First-principles data

At the r²SCAN+rVV10 level, C6HN2OS4 (Fdd2) shows a magnitude of CQ(O) of 9.61 MHz and a maximum oxygen nuclear quadrupole resonance (NQR) frequency of 2.86 MHz.
According to r²SCAN, rhombohedral Hf1 Mn1 S6 Sc2 (R3, no. 146) has a linear pressure coefficient of Eg of -37.5 meV/GPa, a theoretical dE_g/d ln V of 3.15 eV, a theoretical aV (lowest direct gap) of 3.75 eV, a log-log slope of magnetic moment versus volume of 0.10 and a bulk modulus (K) of 83.9 GPa.